compound  space group  system  method  calculated band gap [eV]
tetragonal GaPSe$_4$  P-42c, No. 112  at 1.5 gigapascals  HSEsol+SOC  2.15
rhombohedral KNaLiP  R3m, No. 160  -  HSEsol  0.68
hexagonal HfTiAsP  P-6m2, No. 187  -  rVV10  0.00
monoclinic LiHgBr$_3$  C2/m, No. 12  -1% equibiaxial strain in (001)  HSE06+D3(BJ)  3.01
monoclinic HfPtSe$_2$Te$_2$  Cm, No. 8  -  HSE06+D3(BJ)  0.00
Sr2F2ClBr  P4mm  on the lattice of Ba2F2ClBr  GGA-PBEsol  4.69
orthorhombic ScZnRhO$_4$  Imma, No. 74  -  r2SCAN+rVV10  1.14
tetragonal BSi$_2$As  I-42d, No. 122  at 3 gigapascals  LDA  0.00